With DFT (r2SCAN), we obtain for Yb2Pd2In (No. 127) an imaginary dielectric function ε2 (interband only) at 0.5 eV of 111, an imaginary dielectric function ε2 (interband only) at 0.75 eV of 79, an imaginary dielectric function ε2 (interband only) at 1 eV of 42, an imaginary dielectric function ε2 (interband only) at 1.25 eV of 31, an imaginary dielectric function ε2 (interband only) at 1.5 eV of 22 and an imaginary dielectric function ε2 (interband only) at 2 eV of 15.
With DFT (r2SCAN), we obtain for bcc tantalum metal an imaginary dielectric function ε2 (interband only) at 0.5 eV of 3.6, an imaginary dielectric function ε2 (interband only) at 0.75 eV of 3.7, an imaginary dielectric function ε2 (interband only) at 1 eV of 5.0, an imaginary dielectric function ε2 (interband only) at 1.25 eV of 6.4, an imaginary dielectric function ε2 (interband only) at 1.5 eV of 6.5 and an imaginary dielectric function ε2 (interband only) at 2 eV of 5.3.
Calculations on Cs2Tl2Te2Se (No. 12) with r²SCAN+rVV10 yield an imaginary dielectric function ε2 (interband only) at 3 eV of 4.6 and an imaginary dielectric function ε2 (interband only) at 5 eV of 7.1.
Calculations on AcS (No. 225) with r²SCAN+rVV10 yield an imaginary dielectric function ε2 (interband only) at 0.5 eV of 1.5, an imaginary dielectric function ε2 (interband only) at 0.75 eV of 3.7, an imaginary dielectric function ε2 (interband only) at 1 eV of 3.2, an imaginary dielectric function ε2 (interband only) at 1.25 eV of 2.4, an imaginary dielectric function ε2 (interband only) at 1.5 eV of 1.8 and an imaginary dielectric function ε2 (interband only) at 2 eV of 1.1.
Calculations on LaAuZnGe2 (I-4m2) with DFT (r2SCAN) yield an imaginary dielectric function ε2 (interband only) at 3 eV of 18 and an imaginary dielectric function ε2 (interband only) at 5 eV of 7.9.
Calculations on ε-Cu15Si4 with DFT (r2SCAN) yield an imaginary dielectric function ε2 (interband only) at 3 eV of 12 and an imaginary dielectric function ε2 (interband only) at 5 eV of 6.1.
Calculations on Cu14InGa (P4/mmm) with DFT (r2SCAN) yield an imaginary dielectric function ε2 (interband only) at 0.5 eV of 84, an imaginary dielectric function ε2 (interband only) at 0.75 eV of 30, an imaginary dielectric function ε2 (interband only) at 1 eV of 14, an imaginary dielectric function ε2 (interband only) at 1.25 eV of 7.0, an imaginary dielectric function ε2 (interband only) at 1.5 eV of 4.1 and an imaginary dielectric function ε2 (interband only) at 2 eV of 4.8.
Calculations on Sc5Al2Sb (No. 140) with DFT (r2SCAN) yield an imaginary dielectric function ε2 (interband only) at 3 eV of 8.8 and an imaginary dielectric function ε2 (interband only) at 5 eV of 7.5.
With DFT (r2SCAN), we obtain for Zr2Ti5Co2Rh (No. 127) an imaginary dielectric function ε2 (interband only) at 0.5 eV of 86, an imaginary dielectric function ε2 (interband only) at 0.75 eV of 63, an imaginary dielectric function ε2 (interband only) at 1 eV of 48, an imaginary dielectric function ε2 (interband only) at 1.25 eV of 35, an imaginary dielectric function ε2 (interband only) at 1.5 eV of 33 and an imaginary dielectric function ε2 (interband only) at 2 eV of 25.
With DFT (r2SCAN), we obtain for Sc2Ir3Si4 (No. 64) an imaginary dielectric function ε2 (interband only) at 0.5 eV of 43, an imaginary dielectric function ε2 (interband only) at 0.75 eV of 37, an imaginary dielectric function ε2 (interband only) at 1 eV of 33, an imaginary dielectric function ε2 (interband only) at 1.25 eV of 27, an imaginary dielectric function ε2 (interband only) at 1.5 eV of 21 and an imaginary dielectric function ε2 (interband only) at 2 eV of 14.
Calculations on ZrVAl (No. 99) with DFT (r2SCAN) yield an imaginary dielectric function ε2 (interband only) at 0.5 eV of 51, an imaginary dielectric function ε2 (interband only) at 0.75 eV of 52, an imaginary dielectric function ε2 (interband only) at 1 eV of 46, an imaginary dielectric function ε2 (interband only) at 1.25 eV of 33, an imaginary dielectric function ε2 (interband only) at 1.5 eV of 29 and an imaginary dielectric function ε2 (interband only) at 2 eV of 25.
With DFT (r2SCAN), we obtain for La2MgNi2 (No. 71) an imaginary dielectric function ε2 (interband only) at 3 eV of 12 and an imaginary dielectric function ε2 (interband only) at 5 eV of 4.6.
Calculations on Ba4AuIn2 (No. 139) with DFT (r2SCAN) yield an imaginary dielectric function ε2 (interband only) at 3 eV of 5.2 and an imaginary dielectric function ε2 (interband only) at 5 eV of 5.0.
Calculations on Sc2Zr2SbAs (No. 107) with DFT (r2SCAN) yield an imaginary dielectric function ε2 (interband only) at 0.5 eV of 63, an imaginary dielectric function ε2 (interband only) at 0.75 eV of 48, an imaginary dielectric function ε2 (interband only) at 1 eV of 25, an imaginary dielectric function ε2 (interband only) at 1.25 eV of 20, an imaginary dielectric function ε2 (interband only) at 1.5 eV of 18 and an imaginary dielectric function ε2 (interband only) at 2 eV of 15.
Calculations on CaZn2Ge2 (No. 129) with DFT (r2SCAN) yield an imaginary dielectric function ε2 (interband only) at 3 eV of 22 and an imaginary dielectric function ε2 (interband only) at 5 eV of 6.7.
With DFT (r2SCAN), we obtain for Zr3NiIr2InGa2 (Amm2) an imaginary dielectric function ε2 (interband only) at 0.5 eV of 38, an imaginary dielectric function ε2 (interband only) at 0.75 eV of 22, an imaginary dielectric function ε2 (interband only) at 1 eV of 19, an imaginary dielectric function ε2 (interband only) at 1.25 eV of 35, an imaginary dielectric function ε2 (interband only) at 1.5 eV of 30 and an imaginary dielectric function ε2 (interband only) at 2 eV of 24.
With DFT (r2SCAN), we obtain for NiPdTe3 (Cmc21) an imaginary dielectric function ε2 (interband only) at 0.5 eV of 108, an imaginary dielectric function ε2 (interband only) at 0.75 eV of 73, an imaginary dielectric function ε2 (interband only) at 1 eV of 40, an imaginary dielectric function ε2 (interband only) at 1.25 eV of 27, an imaginary dielectric function ε2 (interband only) at 1.5 eV of 24 and an imaginary dielectric function ε2 (interband only) at 2 eV of 18.
With r²SCAN+U+rVV10, we obtain for HgMnF2 (No. 166) an imaginary dielectric function ε2 (interband only) at 0.5 eV of 0.00, an imaginary dielectric function ε2 (interband only) at 0.75 eV of 0.00, an imaginary dielectric function ε2 (interband only) at 1 eV of 0.00, an imaginary dielectric function ε2 (interband only) at 1.25 eV of 0.20, an imaginary dielectric function ε2 (interband only) at 1.5 eV of 15 and an imaginary dielectric function ε2 (interband only) at 2 eV of 10.
Calculations on CaNiPdGa2 (No. 119) with DFT (r2SCAN) yield an imaginary dielectric function ε2 (interband only) at 0.5 eV of 87, an imaginary dielectric function ε2 (interband only) at 0.75 eV of 46, an imaginary dielectric function ε2 (interband only) at 1 eV of 36, an imaginary dielectric function ε2 (interband only) at 1.25 eV of 25, an imaginary dielectric function ε2 (interband only) at 1.5 eV of 23 and an imaginary dielectric function ε2 (interband only) at 2 eV of 13.
With DFT (r2SCAN), we obtain for Mg6Rh2Cu (No. 164) an imaginary dielectric function ε2 (interband only) at 0.5 eV of 84, an imaginary dielectric function ε2 (interband only) at 0.75 eV of 40, an imaginary dielectric function ε2 (interband only) at 1 eV of 23, an imaginary dielectric function ε2 (interband only) at 1.25 eV of 13, an imaginary dielectric function ε2 (interband only) at 1.5 eV of 11 and an imaginary dielectric function ε2 (interband only) at 2 eV of 12.
Calculations on ZrPd5Au6 (No. 71) with DFT (r2SCAN) yield an imaginary dielectric function ε2 (interband only) at 3 eV of 13 and an imaginary dielectric function ε2 (interband only) at 5 eV of 6.1.
With DFT (r2SCAN), we obtain for Nb2Pt9Al (No. 123) an imaginary dielectric function ε2 (interband only) at 0.5 eV of 35, an imaginary dielectric function ε2 (interband only) at 0.75 eV of 32, an imaginary dielectric function ε2 (interband only) at 1 eV of 47, an imaginary dielectric function ε2 (interband only) at 1.25 eV of 36, an imaginary dielectric function ε2 (interband only) at 1.5 eV of 29 and an imaginary dielectric function ε2 (interband only) at 2 eV of 32.
Calculations on La2Pd3Si (Pmm2) with DFT (r2SCAN) yield an imaginary dielectric function ε2 (interband only) at 0.5 eV of 52, an imaginary dielectric function ε2 (interband only) at 0.75 eV of 51, an imaginary dielectric function ε2 (interband only) at 1 eV of 28, an imaginary dielectric function ε2 (interband only) at 1.25 eV of 29, an imaginary dielectric function ε2 (interband only) at 1.5 eV of 24 and an imaginary dielectric function ε2 (interband only) at 2 eV of 14.
Calculations on YHfRu2 (P4/mmm) with DFT (r2SCAN) yield an imaginary dielectric function ε2 (interband only) at 0.5 eV of 24, an imaginary dielectric function ε2 (interband only) at 0.75 eV of 10, an imaginary dielectric function ε2 (interband only) at 1 eV of 7.9, an imaginary dielectric function ε2 (interband only) at 1.25 eV of 10, an imaginary dielectric function ε2 (interband only) at 1.5 eV of 22 and an imaginary dielectric function ε2 (interband only) at 2 eV of 18.
With DFT (r2SCAN), we obtain for Zr2Ru5AlSi2 (No. 127) an imaginary dielectric function ε2 (interband only) at 3 eV of 21 and an imaginary dielectric function ε2 (interband only) at 5 eV of 11.
With DFT (r2SCAN), we obtain for ScZr2Sb (No. 63) an imaginary dielectric function ε2 (interband only) at 3 eV of 14 and an imaginary dielectric function ε2 (interband only) at 5 eV of 9.9.
Calculations on Y2CoRhB2N2 (No. 115) with DFT (r2SCAN) yield an imaginary dielectric function ε2 (interband only) at 3 eV of 11 and an imaginary dielectric function ε2 (interband only) at 5 eV of 5.9.
Calculations on Cu7Si (No. 225) with DFT (r2SCAN) yield an imaginary dielectric function ε2 (interband only) at 0.5 eV of 138, an imaginary dielectric function ε2 (interband only) at 0.75 eV of 62, an imaginary dielectric function ε2 (interband only) at 1 eV of 63, an imaginary dielectric function ε2 (interband only) at 1.25 eV of 25, an imaginary dielectric function ε2 (interband only) at 1.5 eV of 13 and an imaginary dielectric function ε2 (interband only) at 2 eV of 12.
Calculations on Y2In (No. 194) with DFT (r2SCAN) yield an imaginary dielectric function ε2 (interband only) at 0.5 eV of 22, an imaginary dielectric function ε2 (interband only) at 0.75 eV of 19, an imaginary dielectric function ε2 (interband only) at 1 eV of 27, an imaginary dielectric function ε2 (interband only) at 1.25 eV of 29, an imaginary dielectric function ε2 (interband only) at 1.5 eV of 22 and an imaginary dielectric function ε2 (interband only) at 2 eV of 15.
With DFT (r2SCAN), we obtain for ScCu4Zn8 (No. 139) an imaginary dielectric function ε2 (interband only) at 3 eV of 15 and an imaginary dielectric function ε2 (interband only) at 5 eV of 5.7.
With DFT (r2SCAN), we obtain for SmCuCd (No. 189) an imaginary dielectric function ε2 (interband only) at 0.5 eV of 76, an imaginary dielectric function ε2 (interband only) at 0.75 eV of 50, an imaginary dielectric function ε2 (interband only) at 1 eV of 31, an imaginary dielectric function ε2 (interband only) at 1.25 eV of 21, an imaginary dielectric function ε2 (interband only) at 1.5 eV of 14 and an imaginary dielectric function ε2 (interband only) at 2 eV of 18.
With DFT (r2SCAN), we obtain for Ti2InC MAX phase an imaginary dielectric function ε2 (interband only) at 0.5 eV of 24, an imaginary dielectric function ε2 (interband only) at 0.75 eV of 32, an imaginary dielectric function ε2 (interband only) at 1 eV of 25, an imaginary dielectric function ε2 (interband only) at 1.25 eV of 18, an imaginary dielectric function ε2 (interband only) at 1.5 eV of 21 and an imaginary dielectric function ε2 (interband only) at 2 eV of 23.